Calculated properties

When BaAg$_2$KTe$_4$ (I4mm) is calculated with r2SCAN meta-GGA, the cell volume per atom is 31.6 Å^3/atom.